First-principles data

YAuSi (P-6m2), neutral Si vacancy, 36-atom cell
functional: r²SCAN
DOS near EF (about ±0.4 eV): 0.497 states/eV per atom

GeSiCSn (Cm), silicon-site gallium (Ga_Si) (site 3 of 3), Ga doping level: 8.33%
functional: DFT-LDA
DOS near EF (about ±0.4 eV): 0.103 states/eV per atom

Ba2AgZn3Sb4 (C222), antimony-site lead (Pb_Sb) (site 1 of 3), sublattice concentration 1/12
functional: GGA-PBEsol
DOS near EF (about ±0.4 eV): 0.255 states/eV per atom

AgCu3 (C2/m), copper-site palladium (Pd_Cu) (next to 4 Ag and 8 Cu), Pd doping level: 8.33%
functional: vdW-DF
DOS near EF (about ±0.4 eV): 0.298 states/eV per atom

LaScRhSi2 (I-4m2), neutral rhodium on the scandium site (Rh_Sc), 25-atom supercell
functional: HSE
DOS near EF (about ±0.4 eV): 0.297 states/eV per atom

Ta2AuAl (Immm)
functional: optPBE-vdW
DOS near EF (about ±0.4 eV): 0.600 states/eV per atom

Sc2HfPd3Ge3 (Amm2), neutral Sc-on-Pd antisite (4-fold site), 36-atom cell
functional: HISS
DOS near EF (about ±0.4 eV): 0.332 states/eV per atom

IrO2 (Pa-3), Cd substituting for Ir, 25% Cd
functional: WC
DOS near EF (about ±0.4 eV): 0.577 states/eV per atom

U2PN2 (P-3m1), Sb substituting for P, 1 in 6
functional: BEEF-vdW
DOS near EF (about ±0.4 eV): 1.477 states/eV per atom
electron spin polarization in an energy window around EF: 74.78 %
total magnetic moment per cell: 17.86 Bohr magnetons
largest local spin magnetic moment μ_spin: 1.520 Bohr magnetons

La2Ni3P4 (P-4m2)
functional: mBEEF
DOS near EF (about ±0.4 eV): 0.388 states/eV per atom

NbRuCoNi (Pmmm), neutral Nb-on-Co antisite, 32-atom cell
functional: GGA-PBEsol
DOS near EF (about ±0.4 eV): 0.878 states/eV per atom
electron spin polarization in an energy window around EF: -7.37 %
total magnetic moment per cell: 4.381 Bohr magnetons
largest local spin magnetic moment μ_spin: 0.733 Bohr magnetons

Ru5CoAl6 (P4/mmm), neutral vacancy on the ruthenium sublattice (V_Ru) (site 1 of 3), 24-atom supercell
functional: MS0
DOS near EF (about ±0.4 eV): 0.667 states/eV per atom